First-principles data

1. CdSnSi2O7 (C2, monoclinic), +0.75% isotropic strain within the (001) plane: DFT (PBE) cell parameter a 6.907 Å, lattice constant b 8.705 Å, c-axis length 4.682 Å, D_calc 4.831 g/cm³, average nearest-neighbor distance ⟨dNN⟩ 1.735 Å, minimum distance from Sn to its nearest neighbors 2.066 Å
2. KScZr2O6 (P4/mmm, tetragonal): DFT (PBE) E_f -2.9 eV/atom
3. stannite Cu2HgSnSe4: SevenNet-0 (machine-learned potential) E_f -0.3 eV/atom
4. W2MoSi6 (C222), +0.5% biaxial strain in the (001) plane: PBE0 calculated min. direct gap 1.648 eV